Within r2SCAN+rVV10, bulk rock-salt ZrN (stress-free) (remark: not checked against measurements) is found to have a lattice constant a of 4.577 Å. B1 MgO with 4 substitutional Sr on the Mg sublattice per 16-formula-unit supercell (Cm (No. 8), single SQS cell at zero stress, a ≤ b ≤ c in the pseudocubic setting) was studied in PBEsol (remark: not checked against measurements; its symmetry isn't settled), where its a-axis length equals 4.467 Å, its unit-cell dimension b equals 4.467 Å, its unit-cell edge length c equals 4.558 Å, its V_f.u. equals 22.74 Å³ and its largest departure of a unit-cell angle from 90° equals 0.6 °.